Computed values

Q: What does r²SCAN+rVV10 give for Rb₂Yb₅Si₁₂ in P4̄m2, No. 115 (spin polarisation off)?
A: The volume per atom is 23.2 Å³/atom.

Q: What does r²SCAN give for the (100) face of SrNiC₂ in Amm2, No. 38 (spin polarisation off)?
A: The surface energy per unit area is 1.24 J/m2.

Q: What does GGA-PBE give for CsSrY₂Te₄ in R3̄m, No. 166?
A: The net spin moment is 0.00 μB per atom.

Q: What does VASP (PBE) give for a 20-micron film of diamond-structure carbon containing 2 × 10¹⁵ dopants per cm³ (remark: an upper limit)?
A: The log10 of the tunneling current density at breakdown is -20 A/cm².